Within r2SCAN+rVV10, a Si dangling bond (backed by two Si and one O) near the interface of Al-doped HfO2/SiO2 on Si(001) (0.4 Å into the Si from interface 4, the lower (001) face of Si against SiO2, total charge 0, reaction: Si• + H2 → Si-H + H) (remark: one path at one site in one model; the released atom ends up bonded, not free; an end point may not be fully relaxed; the same calculation in HSE06 missed its lab check) is found to have an energy of the final state relative to the neutral dangling bond alone and H2 in the gas of -0.03 eV.